Calculated properties

At the a mean-field microkinetic model on rev-vdW-DF2 (worse than guessing on published processes) level, thermal ALD of Ru on Ru(0001) from Ru(C6H6)(chd), then chd (doses: 10 Pa for 2 s then 100 Pa for 10 s, with 5 s purges, chd: 1,3-cyclohexadiene) (remark: this model missed its lab check; the model has no sink for the precursor's carbon, so any that stays limits growth; by-products leave only because the model's crowding weakens their binding; unlimited, CVD-like growth from an endless supply of gas, with solid C favoured) shows a net growth per cycle (GPC) of Ru at 100 °C of 6.5 atoms/nm².